YV<sub>2</sub>Ga<sub>2</sub> (No. 139), at 20 GPa by HSE06 => calculated band-gap energy 0.0 eV